Simulation summary

Within PET-OMat-S (machine-learned potential), InGa2Al2As5 (R3m) is found to have a lowest ω_opt(Γ) (< 0 if imaginary) of 37.09 cm-1, an average κL at room temperature of 16.36 W m⁻¹ K⁻¹, a lattice thermal conductivity perpendicular to the c axis at room temperature of 19.81 W m⁻¹ K⁻¹ and an isotopically pure lattice thermal conductivity κ_pure at room temperature, averaged over x, y and z of 16.48 W m⁻¹ K⁻¹.